* an N dangling bond (backed by three Ga) near the interface of SiO2 on the polar faces of GaN, 0.8 Å into the GaN from interface 2, the N face, (000-1), of GaN against SiO2, total charge 0, reaction: N• + H2 → N-H + H: HSE06 + transition-state theory with a kT/h prefactor (remark: one path at one site in one model; not checked against measurements) log10 of the zero-point-corrected reverse rate per second (at 125 °C) 3.9, log10 of the zero-point-corrected reverse rate per second (at 400 °C) 7.8
* the reactant complex of the gas-phase reaction HfCp2Cl2 + Si(NH2)4 → Hf(NHSi(NH2)3)CpCl2 + CpH, singlet; second reactant: a molecular model of an amino group; surface modeled: silicon nitride: ωB97X-D3(BJ) H-C distance (bond that the reaction forms) 3.14 Å, H-C Mayer bond order (bond that the reaction forms) 0.00